* SnSi3C4 (No. 215): DFT-LDA elastic modulus C44 210.9 GPa, ν (Hill average) 0.183, Vickers hardness (empirical model) 24.86 GPa, polycrystalline longitudinal sound velocity 9.562 km s⁻¹, transverse sound velocity vt of the polycrystalline aggregate 5.954 km s⁻¹, ΘD (elastic) 872.6 K
* nickel orthotitanate (No. 227): WC hole effective mass mh* harmonically averaged over directions 1.632 m_e, maximum local spin moment 1.511 μ_B
* BaNi4In2Si4 (No. 121): GGA-PBE unit-cell edge length a 6.778 Å, lattice parameter c 8.129 Å
* K2PbPBr (Cmmm): PET-OMAD-S (machine-learned potential) enthalpy of formation -0.6 eV per atom
* Fe2GaO4 (No. 74): GGA-PBE maximum local spin moment 3.301 μ_B
* RbKCu2 (No. 225), at a pressure of 2 GPa: GGA-PBE volume 29 A^3/atom
* AgAu2Sn (Pmm2): r²SCAN density of states N(E) averaged over approximately EF ± 0.2 eV 0.269 states/eV per atom
* 24R-silicon carbide, -1% (0001) biaxial strain: Tersoff (force field) energy relative to the unstrained structure 3.913 meV atom⁻¹, mean biaxial stress (tension positive) -6.161 GPa
* NiCuAl2 (No. 123): revPBE (remark: without LO-TO splitting) top zone-centre optical mode 336 cm-1
* In (R-3m): optB88-vdW density of states N(E) averaged over approximately EF ± 0.4 eV 0.467 states/eV per atom
* Na5Cl3Br2 (No. 71): GGA-PBEsol enthalpy of formation -1.8 eV per atom
* HfTi3O8 (No. 65), +0.75% (010) biaxial strain: GGA-PBE (remark: doubtful) conduction-band effective mass 1.08 m_e